Relaxed structures from a DFT study of these cases:
- an O vacancy with added H and OH near the interface of SiO2 on the polar faces of 4H-SiC
- an O vacancy near the interface of SiO2 on the polar faces of 4H-SiC

They can include metastable forms and reference structures, such as a clean host or a free molecule. Learned potentials proposed many of the starting structures, and made any amorphous part.

A periodic cell (C91H10O63Si120), relaxed in HSE06:
284
Lattice="11.0972 0 0 -0.4268 11.089 0 -0.8096 0.6209 25.9901" pbc="T T T"
C 4.054 4.636 0.512
C 3.162 7.628 0.635
C 7.959 1.051 0.739
C 4.932 1.635 0.652
C 0.964 5.304 0.73
C 6.15 6.865 0.71
C 8.268 9.034 0.711
C 10.845 0.117 0.775
C 1.882 2.384 0.769
C 10.009 3.055 0.798
C 7.027 3.894 0.787
C 9.178 6.071 0.814
C 0.177 8.292 0.814
C 5.301 9.819 0.788
C 2.313 10.564 0.769
Si 3.623 2.899 1.241
Si 2.746 5.854 1.18
Si 5.731 5.132 1.303
Si 4.871 8.088 1.341
Si 7.029 10.33 1.28
Si 1.454 0.665 1.39
Si 6.593 2.179 1.36
Si 0.602 3.582 1.394
Si 8.732 4.323 1.401
Si -0.232 6.587 1.446
Si 7.848 7.324 1.358
Si 1.889 8.821 1.353
Si 9.976 9.503 1.386
Si 4.031 11.046 1.368
Si 9.628 1.369 1.506
C 2.745 5.844 3.13
C 6.589 2.154 3.243
C 3.616 2.9 3.166
C 5.723 5.113 3.201
C 7.87 7.32 3.238
C 4.873 8.073 3.221
C 1.9 8.806 3.237
C 7.029 10.315 3.196
C 4.031 11.038 3.244
C 1.463 0.671 3.265
C 9.596 1.391 3.338
C 0.613 3.611 3.269
C 8.73 4.359 3.27
C -0.227 6.572 3.296
C 9.994 9.523 3.265
Si 5.305 3.389 3.848
Si 2.335 4.127 3.826
Si 4.443 6.341 3.829
Si 6.588 8.572 3.84
Si 6.167 0.432 3.865
Si 3.181 1.181 3.858
Si 0.205 1.898 3.925
Si 8.293 2.636 3.897
Si 10.439 4.845 3.9
Si 7.432 5.596 3.861
Si 1.491 7.072 3.857
Si 9.576 7.804 3.893
Si 3.602 9.308 3.866
Si 0.614 10.028 3.882
Si 8.721 10.754 3.903
C 5.307 3.382 5.746
C 2.335 4.125 5.735
C 4.45 6.341 5.731
C 6.588 8.563 5.737
C 6.166 0.42 5.754
C 3.181 1.175 5.755
C 0.195 1.899 5.795
C 8.291 2.635 5.774
C 10.435 4.849 5.775
C 7.437 5.596 5.751
C 1.486 7.071 5.75
C 9.579 7.806 5.771
C 3.604 9.303 5.755
C 0.618 10.03 5.77
C 8.72 10.759 5.779
Si 1.479 0.671 6.397
Si 9.574 1.401 6.39
Si 6.581 2.143 6.383
Si 3.606 2.895 6.385
Si 0.631 3.629 6.387
Si 8.722 4.362 6.383
Si 5.727 5.109 6.368
Si 2.758 5.843 6.384
Si -0.226 6.576 6.38
Si 7.863 7.324 6.372
Si 4.881 8.065 6.368
Si 1.904 8.797 6.383
Si 10.006 9.532 6.391
Si 7.011 10.278 6.391
Si 4.032 11.026 6.382
C 1.478 0.674 8.28
C 9.574 1.4 8.262
C 6.576 2.135 8.266
C 3.605 2.89 8.28
C 0.632 3.629 8.264
C 8.725 4.357 8.258
C 5.729 5.109 8.252
C 2.757 5.84 8.278
C -0.225 6.577 8.258
C 7.863 7.327 8.25
C 4.883 8.062 8.259
C 1.904 8.796 8.267
C 10.007 9.536 8.265
C 7.009 10.28 8.275
C 4.03 11.019 8.274
Si 7.869 0.917 8.905
Si 4.871 1.653 8.921
Si 1.9 2.407 8.922
Si 10.024 3.121 8.877
Si 7.001 3.865 8.866
Si 4.036 4.611 8.921
Si 1.05 5.344 8.913
Si 9.153 6.095 8.864
Si 6.16 6.83 8.892
Si 3.185 7.565 8.909
Si 0.192 8.303 8.887
Si 8.294 9.049 8.892
Si 5.305 9.781 8.907
Si 2.325 10.522 8.897
Si -0.664 11.264 8.887
C 10.033 3.107 10.748
C 6.994 3.85 10.728
C 9.149 6.089 10.728
C 7.872 0.918 10.806
C 4.859 1.645 10.837
C 1.895 2.418 10.827
C 4.047 4.613 10.826
C 1.054 5.341 10.811
C 6.161 6.832 10.781
C 3.189 7.567 10.811
C 0.189 8.301 10.762
C 8.293 9.055 10.778
C 5.303 9.78 10.811
C 2.318 10.522 10.782
C -0.663 11.265 10.763
Si 8.722 4.335 11.272
Si 1.464 0.677 11.38
Si 9.6 1.403 11.417
Si 6.58 2.149 11.412
Si 5.781 5.102 11.421
Si 2.763 5.842 11.449
Si -0.248 6.57 11.384
Si 7.874 7.315 11.384
Si 1.888 8.796 11.398
Si 10.013 9.54 11.379
Si 7.013 10.28 11.416
Si 4.009 10.991 11.434
Si 3.593 2.908 11.482
Si 0.59 3.637 11.484
Si 4.896 8.054 11.456
C 8.707 4.258 13.044
C 1.465 0.677 13.239
C -0.248 6.56 13.236
C 7.881 7.326 13.238
C 10.013 9.538 13.241
C 9.614 1.384 13.332
C 6.564 2.13 13.32
C 5.84 5.104 13.299
C 1.875 8.8 13.272
C 7 10.291 13.331
C 3.585 2.926 13.443
C 0.55 3.652 13.435
C 2.787 5.861 13.35
C 4.911 8.054 13.401
C 3.992 10.964 13.367
Si 6.124 0.421 13.848
Si 3.137 1.157 13.882
Si 8.318 2.652 13.858
Si 5.359 3.432 13.939
Si 7.712 5.548 13.937
Si 4.555 6.29 13.919
Si 1.418 7.074 13.862
Si 9.591 7.772 13.855
Si 6.662 8.529 13.938
Si 0.603 10.037 13.856
Si 8.746 10.758 13.885
Si 0.22 1.888 13.96
Si 2.238 4.2 14.03
Si 10.18 4.918 13.973
Si 3.538 9.193 14.005
H 8.324 2.654 15.322
C 8.963 5.364 15.271
H 1.262 7.147 15.312
O 9.607 8.098 15.463
O 0.69 10.213 15.504
O 8.69 10.589 15.533
O 5.718 0.55 15.634
O 3.034 0.969 15.55
O 0.489 1.66 15.622
O 5.503 3.603 15.584
O 4.775 6.154 15.556
O 7.004 8.594 15.571
O 3.334 8.964 15.643
H 4.718 0.623 15.686
O 2.018 4.473 15.654
Si 8.494 9.069 16.101
Si 1.561 0.532 16.186
H 9.084 5.859 16.219
Si 5.188 4.901 16.505
H 10.409 1.828 17.042
Si 2.408 5.131 17.082
O 2.447 6.748 17.074
Si 3.066 8.243 17.091
Si 6.205 0.78 17.264
O 7.439 1.766 17.322
O 3.883 4.558 17.406
O 6.258 5.266 17.654
O 8.727 8.999 17.677
O 4.867 1.456 17.849
O 4.517 8.197 17.793
O 6.067 10.388 17.795
O 1.273 11.497 17.787
O 10.021 1.583 17.892
O 2.071 9.091 18.049
O 1.505 4.607 18.319
Si 8.625 2.185 18.366
O 8.692 3.794 18.517
Si 5.572 9.066 18.623
O 8.945 6.512 18.695
Si 8.39 8.02 18.91
Si 1.485 10.323 18.918
O 6.777 8.084 19.03
Si 4.512 2.259 19.232
Si 5.857 5.068 19.244
O 2.951 2.621 19.307
O 5.453 3.518 19.463
Si 8.677 5.105 19.468
O 0.073 10.053 19.64
O 8.188 1.45 19.745
Si 1.85 3.742 19.653
H 4.809 5.973 19.706
O 4.894 9.63 19.955
O 7.204 5.269 20.117
O 2.521 10.654 20.142
O 0.49 3.042 20.178
O 9.045 8.632 20.238
O 4.915 1.21 20.378
O 9.761 4.89 20.639
Si 4.053 10.78 20.689
Si -1.001 9.714 20.802
O 2.411 4.676 20.879
Si 8.667 1.176 21.263
Si -0.548 3.632 21.287
O 9.26 11.005 21.303
O 9.503 2.492 21.717
O 1.046 6.711 21.77
O -0.241 9.025 22.054
O 7.337 0.931 22.176
Si 1.637 5.258 22.185
O 4.527 10.646 22.229
O 0.387 4.236 22.484
Si 0.186 7.651 22.766
Si 5.624 11.527 23.061
O 9.964 6.809 23.224
O 2.521 5.495 23.518
O 5.211 1.57 23.819
O 1.137 7.938 24.048
O 8.832 4.468 24.123
O 4.119 3.705 24.236
O 9.744 2.033 24.33
O 5.065 6.002 24.32
O 3.925 8.191 24.283
O 6.663 8.26 24.298
O 2.377 10.126 24.349
O 6.176 10.672 24.299
O -0.004 11.261 24.348
O 2.624 1.59 24.379
O 8.712 10.377 24.355
Si 9.585 5.886 24.491
Si 3.673 5.177 24.618
Si 4.079 2.207 24.756
Si 5.308 7.522 24.835
Si 2.433 8.572 24.779
Si 7.312 9.68 24.849
Si 1.494 11.331 24.919
Si 9.627 11.634 24.905
Si 8.791 3.128 25.066
O -0.104 5.681 25.308
O 7.437 2.154 25.353
O 8.542 6.766 25.371
H 0.99 3.014 25.665
H 6.248 4.503 25.683
H -0.653 8.868 25.71
H 4.462 10.45 25.686

A periodic cell (C91H10O63Si120, charge -1, net moment 1 μB), relaxed in HSE06:
284
Lattice="11.0972 0 0 -0.4268 11.089 0 -0.8096 0.6209 25.9901" pbc="T T T"
C 4.05 4.628 0.523
C 3.158 7.619 0.647
C 7.955 1.042 0.749
C 4.927 1.627 0.663
C 0.96 5.295 0.741
C 6.146 6.856 0.72
C 8.265 9.024 0.722
C 10.842 0.107 0.786
C 1.878 2.375 0.779
C 10.006 3.046 0.809
C 7.024 3.885 0.796
C 9.174 6.061 0.826
C 0.173 8.283 0.824
C 5.297 9.809 0.799
C 2.309 10.555 0.78
Si 2.742 5.845 1.194
Si 3.619 2.891 1.255
Si 5.728 5.122 1.315
Si 7.025 10.32 1.293
Si 1.45 0.656 1.403
Si 6.589 2.17 1.372
Si 0.598 3.573 1.407
Si 8.728 4.313 1.414
Si 7.844 7.314 1.371
Si 4.867 8.079 1.354
Si 1.885 8.812 1.366
Si 9.973 9.493 1.4
Si 4.027 11.036 1.381
Si 9.624 1.36 1.519
Si -0.235 6.578 1.459
C 2.742 5.835 3.139
C 3.613 2.891 3.175
C 5.72 5.103 3.209
C 7.867 7.31 3.248
C 4.87 8.063 3.231
C 1.897 8.796 3.247
C 7.026 10.305 3.206
C 1.46 0.661 3.275
C 9.594 1.381 3.347
C 6.586 2.144 3.251
C 0.61 3.602 3.278
C 8.727 4.349 3.28
C -0.23 6.563 3.306
C 9.991 9.513 3.275
C 4.028 11.029 3.253
Si 2.332 4.118 3.84
Si 4.44 6.331 3.842
Si 6.164 0.422 3.879
Si 3.178 1.171 3.872
Si 0.203 1.888 3.938
Si 8.29 2.626 3.91
Si 5.302 3.379 3.862
Si 10.436 4.835 3.913
Si 7.429 5.586 3.875
Si 1.488 7.062 3.871
Si 9.573 7.794 3.907
Si 6.585 8.562 3.854
Si 3.6 9.298 3.88
Si 0.612 10.018 3.896
Si 8.718 10.744 3.916
C 2.332 4.117 5.742
C 4.447 6.33 5.738
C 6.586 8.553 5.746
C 6.164 0.41 5.762
C 3.179 1.165 5.764
C 0.195 1.889 5.803
C 8.289 2.624 5.783
C 5.305 3.372 5.754
C 10.433 4.839 5.785
C 7.435 5.585 5.759
C 1.484 7.061 5.761
C 9.577 7.796 5.781
C 3.603 9.293 5.764
C 0.617 10.021 5.779
C 8.718 10.749 5.788
Si 1.478 0.661 6.413
Si 9.574 1.391 6.404
Si 6.578 2.133 6.399
Si 3.603 2.887 6.399
Si 0.629 3.619 6.402
Si 8.719 4.352 6.398
Si 5.724 5.099 6.383
Si 2.756 5.833 6.399
Si -0.228 6.566 6.396
Si 7.86 7.313 6.387
Si 4.879 8.054 6.381
Si 1.903 8.788 6.4
Si 10.005 9.523 6.405
Si 7.008 10.268 6.406
Si 4.031 11.016 6.399
C 1.478 0.665 8.29
C 9.575 1.39 8.267
C 6.574 2.125 8.274
C 3.601 2.882 8.284
C 0.63 3.619 8.274
C 8.724 4.347 8.266
C 5.726 5.098 8.26
C 2.756 5.83 8.288
C -0.226 6.567 8.268
C 7.862 7.314 8.257
C 4.882 8.049 8.263
C 1.904 8.787 8.277
C 10.008 9.526 8.271
C 7.008 10.268 8.282
C 4.03 11.01 8.282
Si 7.869 0.906 8.919
Si 4.867 1.645 8.939
Si 1.9 2.397 8.939
Si 10.023 3.11 8.892
Si 7 3.854 8.884
Si 4.035 4.6 8.937
Si 1.049 5.334 8.929
Si 9.151 6.085 8.88
Si 6.158 6.819 8.908
Si 3.185 7.556 8.925
Si 0.193 8.294 8.903
Si 8.296 9.037 8.907
Si 5.303 9.768 8.923
Si 2.327 10.514 8.921
Si -0.664 11.254 8.902
C 6.994 3.835 10.735
C 9.15 6.077 10.739
C 7.881 0.91 10.804
C 4.846 1.649 10.835
C 1.893 2.41 10.84
C 10.033 3.097 10.758
C 4.046 4.605 10.838
C 1.054 5.33 10.823
C 6.162 6.818 10.793
C 3.189 7.557 10.823
C 0.193 8.291 10.773
C 8.295 9.043 10.776
C 5.302 9.752 10.809
C 2.331 10.517 10.795
C -0.659 11.254 10.772
Si 8.716 4.32 11.284
Si 1.471 0.663 11.395
Si 9.595 1.389 11.425
Si 6.57 2.11 11.44
Si 5.786 5.086 11.437
Si -0.248 6.562 11.397
Si 7.876 7.31 11.394
Si 1.894 8.795 11.411
Si 10.008 9.529 11.387
Si 6.995 10.284 11.434
Si 3.594 2.897 11.495
Si 0.588 3.625 11.499
Si 2.764 5.833 11.463
Si 4.898 8.045 11.469
Si 4.054 10.994 11.476
C 8.712 4.248 13.056
C -0.248 6.55 13.248
C 7.885 7.309 13.248
C 10.019 9.526 13.25
C 1.458 0.67 13.254
C 9.605 1.371 13.337
C 6.574 2.16 13.334
C 5.839 5.097 13.318
C 1.873 8.786 13.284
C 7.039 10.242 13.319
C 0.549 3.642 13.45
C 2.786 5.85 13.363
C 4.911 8.047 13.417
C 3.952 10.941 13.401
C 3.586 2.915 13.457
Si 6.135 0.4 13.617
Si 3.13 1.145 13.911
Si 8.312 2.644 13.876
Si 7.714 5.535 13.945
Si 4.555 6.284 13.934
Si 1.418 7.064 13.871
Si 9.591 7.766 13.864
Si 6.669 8.519 13.949
Si 0.606 10.028 13.866
Si 8.745 10.74 13.894
Si 0.205 1.875 13.967
Si 5.364 3.421 13.96
Si 2.24 4.187 14.041
Si 10.18 4.908 13.984
Si 3.533 9.191 14.024
H 8.342 2.632 15.34
C 8.963 5.348 15.284
H 1.264 7.13 15.323
O 9.604 8.087 15.474
O 0.684 10.204 15.517
O 8.698 10.579 15.546
O 2.986 1.004 15.577
O 0.44 1.643 15.636
O 5.485 3.599 15.609
O 4.762 6.148 15.577
O 6.999 8.576 15.589
O 5.715 0.536 15.695
H 4.733 0.595 15.706
O 2.018 4.469 15.67
O 3.321 8.942 15.661
Si 8.487 9.061 16.107
Si 1.531 0.532 16.195
H 9.085 5.852 16.229
Si 5.175 4.895 16.524
H 10.356 1.791 17.037
Si 2.401 5.128 17.097
O 2.439 6.745 17.11
Si 3.061 8.241 17.11
Si 6.171 0.781 17.27
O 7.4 1.786 17.364
O 3.874 4.558 17.437
O 6.243 5.256 17.681
O 8.72 8.988 17.688
O 4.51 8.211 17.821
O 1.239 11.492 17.802
O 4.845 1.449 17.915
O 9.993 1.585 17.909
O 6.078 10.41 17.868
O 2.063 9.089 18.072
O 1.491 4.601 18.333
Si 8.595 2.187 18.384
O 8.679 3.795 18.555
O 8.929 6.513 18.726
Si 5.564 9.082 18.652
Si 8.374 8.023 18.926
Si 1.474 10.325 18.928
O 6.763 8.089 19.062
Si 4.495 2.258 19.278
O 2.929 2.613 19.347
Si 5.834 5.071 19.268
O 5.418 3.53 19.52
Si 8.653 5.108 19.496
Si 1.831 3.741 19.668
H 4.794 5.989 19.723
O 0.066 10.049 19.663
O 8.179 1.456 19.775
O 4.874 9.624 19.992
O 7.181 5.274 20.145
O 0.466 3.052 20.198
O 2.506 10.661 20.16
O 9.032 8.637 20.255
O 4.889 1.222 20.445
O 9.733 4.897 20.677
Si 4.035 10.781 20.715
Si 10.085 9.715 20.817
O 2.393 4.678 20.895
Si 8.659 1.177 21.284
Si -0.568 3.638 21.309
O 9.257 11.008 21.328
O 9.492 2.493 21.749
O 1.036 6.713 21.786
O -0.256 9.025 22.075
O 7.332 0.922 22.201
Si 1.624 5.258 22.2
O 4.512 10.634 22.259
O 0.373 4.24 22.506
Si 0.174 7.651 22.781
Si 5.614 11.518 23.077
O 9.954 6.806 23.24
O 2.512 5.494 23.532
O 5.209 1.566 23.839
O 8.828 4.458 24.134
O 1.126 7.935 24.063
O 4.104 3.697 24.245
O 9.745 2.025 24.346
O 5.059 5.992 24.33
O 3.917 8.179 24.295
O 6.656 8.252 24.308
O 6.169 10.664 24.317
O 2.618 1.579 24.39
O 2.373 10.117 24.362
O 8.706 10.369 24.367
O -0.009 11.248 24.36
Si 9.58 5.878 24.503
Si 3.665 5.17 24.63
Si 4.072 2.2 24.77
Si 5.302 7.512 24.847
Si 2.426 8.563 24.793
Si 7.306 9.672 24.862
Si 1.49 11.321 24.933
Si 9.623 11.624 24.918
Si 8.789 3.119 25.079
O -0.109 5.673 25.318
O 7.436 2.144 25.363
O 8.534 6.755 25.382
H 0.987 3.005 25.675
H 6.245 4.493 25.693
H -0.656 8.859 25.72
H 4.458 10.441 25.697

A periodic cell (C91H10O63Si120, charge -2), relaxed in HSE06:
284
Lattice="11.0972 0 0 -0.4268 11.089 0 -0.8096 0.6209 25.9901" pbc="T T T"
C 4.051 4.628 0.518
C 3.16 7.617 0.643
C 7.958 1.041 0.742
C 4.928 1.628 0.657
C 0.961 5.294 0.736
C 6.148 6.855 0.713
C 8.267 9.02 0.718
C 10.844 0.104 0.782
C 1.88 2.374 0.772
C 10.008 3.046 0.803
C 7.026 3.883 0.788
C 9.175 6.059 0.822
C 0.175 8.281 0.818
C 5.298 9.808 0.792
C 2.311 10.553 0.775
Si 2.743 5.845 1.192
Si 3.62 2.89 1.252
Si 5.73 5.121 1.311
Si 7.027 10.318 1.289
Si 1.452 0.655 1.4
Si 6.592 2.169 1.367
Si 0.6 3.572 1.404
Si 8.73 4.312 1.411
Si 7.846 7.312 1.369
Si 4.869 8.078 1.351
Si 1.886 8.81 1.364
Si 9.975 9.49 1.398
Si 4.029 11.035 1.377
Si 9.626 1.358 1.515
Si -0.234 6.576 1.456
C 2.744 5.833 3.131
C 6.589 2.142 3.242
C 3.615 2.89 3.168
C 5.723 5.101 3.2
C 7.87 7.308 3.241
C 4.873 8.06 3.224
C 1.9 8.794 3.24
C 7.03 10.303 3.198
C 4.031 11.027 3.245
C 1.463 0.659 3.267
C 9.597 1.379 3.34
C 0.612 3.6 3.27
C 8.73 4.347 3.273
C -0.228 6.561 3.3
C 9.995 9.51 3.269
Si 2.333 4.117 3.836
Si 4.443 6.328 3.837
Si 6.167 0.42 3.875
Si 3.181 1.169 3.868
Si 0.207 1.887 3.934
Si 8.293 2.624 3.907
Si 5.305 3.377 3.857
Si 10.439 4.833 3.911
Si 7.432 5.583 3.873
Si 1.49 7.061 3.87
Si 9.576 7.792 3.906
Si 6.588 8.559 3.851
Si 3.603 9.296 3.877
Si 0.615 10.017 3.894
Si 8.722 10.742 3.913
C 5.308 3.369 5.743
C 2.333 4.116 5.732
C 4.45 6.324 5.727
C 6.59 8.549 5.736
C 6.169 0.407 5.752
C 3.183 1.163 5.754
C 0.201 1.887 5.794
C 8.294 2.622 5.774
C 10.437 4.837 5.778
C 7.438 5.581 5.752
C 1.488 7.06 5.755
C 9.581 7.793 5.775
C 3.607 9.29 5.755
C 0.622 10.019 5.773
C 8.723 10.746 5.779
Si 1.484 0.659 6.413
Si 9.58 1.389 6.399
Si 6.583 2.13 6.395
Si 3.604 2.886 6.392
Si 0.633 3.616 6.401
Si 8.723 4.348 6.398
Si 5.728 5.095 6.382
Si 2.759 5.83 6.398
Si -0.224 6.564 6.397
Si 7.864 7.31 6.386
Si 4.882 8.047 6.375
Si 1.908 8.787 6.4
Si 10.01 9.52 6.404
Si 7.013 10.265 6.403
Si 4.036 11.013 6.397
C 7.866 7.309 8.25
C 4.885 8.039 8.246
C 1.486 0.662 8.283
C 9.583 1.388 8.254
C 6.579 2.122 8.261
C 3.602 2.884 8.266
C 0.634 3.617 8.268
C 8.728 4.343 8.259
C 5.731 5.093 8.253
C 2.759 5.827 8.281
C -0.221 6.565 8.264
C 1.911 8.785 8.272
C 10.015 9.524 8.263
C 7.014 10.263 8.269
C 4.036 11.007 8.27
Si 7.876 0.903 8.911
Si 4.868 1.647 8.929
Si 1.905 2.395 8.937
Si 10.027 3.106 8.89
Si 7.003 3.848 8.888
Si 4.039 4.596 8.935
Si 1.054 5.331 8.929
Si 9.155 6.08 8.88
Si 6.162 6.814 8.907
Si 3.191 7.553 8.923
Si 0.2 8.294 8.904
Si 8.301 9.034 8.908
Si 5.307 9.757 8.912
Si 2.339 10.513 8.931
Si -0.656 11.251 8.901
C 6.997 3.821 10.73
C 9.156 6.072 10.736
C 7.902 0.907 10.775
C 4.833 1.672 10.797
C 1.895 2.409 10.835
C 10.038 3.093 10.752
C 4.05 4.606 10.834
C 1.059 5.327 10.819
C 6.168 6.807 10.79
C 3.193 7.553 10.818
C 0.204 8.29 10.771
C 8.301 9.04 10.765
C 5.307 9.718 10.772
C 2.358 10.521 10.795
C -0.647 11.251 10.767
Si 8.713 4.31 11.282
Si 1.491 0.654 11.393
Si 9.599 1.382 11.415
Si 5.797 5.072 11.436
Si -0.243 6.561 11.395
Si 7.881 7.313 11.389
Si 1.91 8.806 11.409
Si 10.01 9.525 11.382
Si 6.971 10.302 11.431
Si 6.558 2.057 11.451
Si 3.599 2.896 11.488
Si 0.591 3.621 11.496
Si 2.77 5.832 11.46
Si 4.904 8.038 11.463
Si 4.143 11.017 11.5
C 8.722 4.243 13.054
C -0.242 6.547 13.246
C 7.892 7.301 13.245
C 10.031 9.522 13.246
Si 6.141 0.385 13.345
C 1.462 0.67 13.254
C 9.605 1.363 13.325
C 6.587 2.178 13.342
C 5.843 5.093 13.321
C 1.88 8.781 13.284
C 7.071 10.21 13.304
C 0.554 3.638 13.448
C 2.791 5.846 13.36
C 4.915 8.044 13.414
C 3.933 10.93 13.432
C 3.591 2.912 13.451
Si 3.138 1.139 13.919
Si 8.314 2.635 13.875
Si 7.721 5.529 13.94
Si 4.562 6.282 13.933
Si 1.425 7.063 13.866
Si 9.596 7.766 13.859
Si 6.676 8.519 13.943
Si 0.615 10.026 13.861
Si 8.745 10.731 13.886
Si 0.2 1.868 13.958
Si 5.373 3.41 13.962
Si 2.248 4.181 14.036
Si 10.185 4.905 13.98
Si 3.539 9.198 14.026
H 8.379 2.622 15.34
C 8.968 5.341 15.283
H 1.274 7.12 15.32
O 9.605 8.084 15.473
O 0.692 10.205 15.515
O 8.71 10.575 15.543
O 2.956 1.045 15.589
O 0.406 1.636 15.633
O 5.472 3.594 15.615
O 4.756 6.142 15.584
O 7 8.566 15.589
O 2.025 4.476 15.669
O 3.315 8.921 15.663
O 5.683 0.495 15.804
H 4.715 0.581 15.756
Si 8.485 9.059 16.098
Si 1.514 0.542 16.189
H 9.091 5.854 16.223
Si 5.167 4.885 16.527
H 10.308 1.768 17.013
Si 2.402 5.132 17.096
O 2.449 6.748 17.136
Si 3.067 8.248 17.116
Si 6.139 0.788 17.322
O 7.352 1.826 17.406
O 3.868 4.556 17.452
O 6.231 5.239 17.696
O 8.707 8.983 17.686
O 4.516 8.246 17.834
O 1.219 11.497 17.802
O 9.964 1.596 17.901
O 4.823 1.446 18.009
O 6.114 10.448 17.976
O 2.066 9.096 18.082
O 1.481 4.604 18.329
Si 8.574 2.203 18.39
O 8.679 3.81 18.583
O 8.917 6.524 18.747
Si 5.563 9.104 18.687
Si 8.361 8.037 18.931
Si 1.471 10.336 18.925
O 6.753 8.097 19.098
Si 4.468 2.271 19.346
Si 5.809 5.083 19.28
O 2.898 2.615 19.391
Si 8.632 5.123 19.515
O 5.373 3.558 19.588
Si 1.807 3.755 19.67
H 4.781 6.023 19.717
O 0.064 10.056 19.668
O 8.179 1.475 19.792
O 4.847 9.623 20.029
O 0.435 3.082 20.204
O 7.157 5.287 20.159
O 2.491 10.676 20.169
O 9.026 8.656 20.259
O 4.851 1.246 20.533
O 9.701 4.92 20.712
Si 4.015 10.788 20.744
Si 10.081 9.729 20.817
O 2.373 4.696 20.896
Si 8.657 1.188 21.294
Si -0.591 3.659 21.323
O 9.262 11.025 21.339
O 9.48 2.506 21.771
O 1.027 6.728 21.79
O -0.264 9.038 22.081
O 7.329 0.918 22.209
Si 1.612 5.272 22.203
O 4.502 10.621 22.289
O 0.36 4.257 22.518
Si 0.164 7.665 22.783
Si 5.609 11.517 23.083
O 9.946 6.816 23.241
O 2.507 5.506 23.532
O 5.213 1.572 23.843
O 8.83 4.458 24.13
O 1.119 7.942 24.066
O 4.09 3.698 24.236
O 9.753 2.025 24.347
O 5.058 5.991 24.324
O 3.914 8.174 24.29
O 6.653 8.255 24.3
O 6.169 10.669 24.327
O 2.618 1.576 24.384
O 2.375 10.116 24.358
O 8.706 10.369 24.363
O -0.007 11.245 24.357
Si 9.578 5.879 24.499
Si 3.661 5.173 24.626
Si 4.069 2.203 24.767
Si 5.302 7.512 24.842
Si 2.425 8.563 24.792
Si 7.306 9.672 24.861
Si 1.491 11.319 24.93
Si 9.625 11.622 24.916
Si 8.793 3.118 25.076
O -0.11 5.676 25.311
O 7.44 2.144 25.355
O 8.529 6.752 25.378
H 0.988 3.004 25.669
H 6.249 4.492 25.685
H -0.654 8.857 25.715
H 4.459 10.439 25.691
